Calculated properties

Compound & Case & Theory & Remark & Nuclear quadrupole coupling constant CQ of ⁷³Ge [MHz] & Voronoi atomic spin population ρ [electrons] \\
\hline
quartz-type GeO2 & (N_O + Y_Ge) complex, charge +1, spin 1/2, about C1 symmetry, nucleus: Ge with 4 O at 1.70 to 1.84 Å, 2.73 Å from the atom with the most spin & r²SCAN on HSE06 geometries & a lower, rearranged state exists & -34.7 & 0.001 \\